First-principles data

| Formula | Symmetry | Functional | Result |
|---|---|---|---|
| orthorhombic VRhPdS4 | Imma, no. 74 | r2SCAN | plasma energy 2.19 eV; RMS Fermi velocity 2.15 ×10⁵ m/s; ρ_0λ product 24.6 ×10⁻¹⁶ Ω m²; ω_p,min 2.02 eV; largest principal plasma frequency 2.34 eV; ρ_0λ along the best axis 23.0 ×10⁻¹⁶ Ω m² |
| SrCaFeO4 | I4mm | HSE06 | computed band-gap energy 0.0 eV |
| monoclinic SnAg2LaSe4 | P2/m, no. 10 | r2SCAN+rVV10 | CIELAB lightness L* 60; CIELAB a* 5; b* (CIELAB color) -10; CIE 1976 a,b chroma 11 |
| orthorhombic AgIr5Sc6 | Immm, no. 71 | r2SCAN | wavelength of the reflectance dip 400 nm; reflectance at the local minimum of the reflection spectrum 30 % |